Calculated properties

Crystal	Space group	Functional	Net moment [μB/atom]
CrCl2	Cc	r2SCAN	0.00